First-principles data

cubic BaTiO3 (Pm-3m) was studied in PBE, where its lattice parameter a equals 4.017 Å, its D_calc equals 5.973 g/cm^3, its mean nearest-neighbor separation equals 2.175 Å, its shortest O–X distance (X in the first shell) equals 2.009 Å and its distance from O to its farthest first-shell neighbor equals 2.009 Å. In experiments on it, a = 3.98 Å (E2_1 (perovskite type), listed as cubic, diffraction) and the density is 6 g/cm³ (cubic perovskite, approximate).